DFT results

| Compound | Space group | Method | Result |
|---|---|---|---|
| rhombohedral MnO12P3Ti2 | R-3c | r2SCAN+U shifted to the HSE06 gap | static refractive index n(0) 2.95; optical permittivity ε_opt 8.69; refractive index at 589 nm 1.76; long-wavelength Δn 2.492; birefringence at a wavelength of 589 nm 0.321; threshold energy for direct absorption of 1 per micrometer 0.42 eV |
| monoclinic C5H7AgO2 | P2_1/c | r2SCAN+rVV10 shifted to the HSE06 gap | static refractive index n(0) 1.80; optical permittivity ε_opt 3.24; refractive index at 589 nm 1.84; long-wavelength Δn 0.158; birefringence at a wavelength of 589 nm 0.194; V-number 24 |